DFT results

Calculations on Dy5Mn2O12 (space group #12) with r²SCAN+U (remark: 4f levels left out) yield a total magnetic moment without the 4f contribution of 5 μB per formula unit, a non-4f contribution to the magnetisation of 0.24 T and a percent spin polarization at the Fermi level excluding 4f moments of 98. With r2SCAN, we obtain for Dy5Rh2O12 (space group #12) (remark: 4f levels left out) a total magnetic moment without the 4f contribution of 3 μB per formula unit, a non-4f contribution to the magnetisation of 0.14 T and a percent spin polarization at the Fermi level excluding 4f moments of -100. With r²SCAN+U, we obtain for huntite-type ErFe3(BO3)4 (space group #155) a total magnetic moment without the 4f contribution of 0.00 μB per formula unit. With r2SCAN, we obtain for Ca3Nd2PuN6 (space group #12) a total magnetic moment without the 4f contribution of 2 μB per formula unit and a non-4f contribution to the magnetisation of 0.12 T.